DFT results

Q: What does r2SCAN give for a free-standing 0.6 nm diameter [2-1-10] nanowire of Al$_{3}$Ir intermetallic [P6$_{3}$/mmc, no. 194] (8 atoms/cell, cell formula Al$_{6}$Ir$_{2}$, 300 K, I ∥ wire axis) (remark: not checked against measurements)?
A: The ballistic conductance G$_{b}$ is 3.00 G₀, the ballistic conductance per unit cross-sectional area is 0.812 ×10¹⁵ S/m², the ballistic conductance per unit area relative to bulk is 3.46 and the bulk-normalized conductivity (CRTA, same τ as bulk) is 4.61.